Computed values

silicon, substitutional Cd impurity, charge +1, spin 3/2, about Td symmetry, nucleus: Cd with 4 Si at 2.58 Å, part of the defect and with the most spin; HSE06 (remark: the isotropic part lacks core polarization); principal ¹¹¹Cd hyperfine value (smallest in size) 185 MHz; principal ¹¹¹Cd hyperfine value (middle in size) 185 MHz; principal ¹¹¹Cd hyperfine value (largest in size) 185 MHz